DFT results

## MgZnSe2 (P3m1)
PBE+D3(BJ) results
hole effective mass (harmonic mean over directions): 0.336 m0

## MoW2S6 (Cm)
DFT (PBE) results
hole effective mass (harmonic mean over directions): 0.813 m0

## ScAlN2 (Cm)
optB86b-vdW results
hole effective mass (harmonic mean over directions): 0.483 m0

## SnGeSi8C10 (Pm)
mBJ results
hole effective mass (harmonic mean over directions): 0.648 m0

## ScInSi2O7 (C2)
r2SCAN meta-GGA results
hole effective mass (harmonic mean over directions): 2.452 m0

## Ti2N2ClBr (Pmm2)
r2SCAN+rVV10 results
remark: doubtful
hole effective mass (harmonic mean over directions): 0.356 m0

## Li4SSe (R-3m)
PBE+D4 results
hole effective mass (harmonic mean over directions): 0.625 m0
Hill shear modulus: 30.47 GPa
E_VRH: 72.21 GPa
c11: 78.59 GPa
c12: 18.35 GPa

## WMoS2Se2 (Pm), two-dimensional crystal, layer count 2
DFT-LDA results
hole effective mass (harmonic mean over directions): 1.032 m0

## SnPb2CdZnSe5 (Cm)
AM05 results
hole effective mass (harmonic mean over directions): 0.334 m0

## KNaZn2F6 (Fm-3m)
DFT (PBE) results
remark: doubtful
hole effective mass (harmonic mean over directions): 1.137 m0

## WMo2S3Se3 (Cm)
PBE+D3(BJ) results
hole effective mass (harmonic mean over directions): 0.769 m0

## BiSbSe2Te (R3m)
PBE+D3(BJ) results
hole effective mass (harmonic mean over directions): 0.128 m0
Hill shear modulus: 24.64 GPa
E_VRH: 61.23 GPa
c11: 83.62 GPa
c12: 24.11 GPa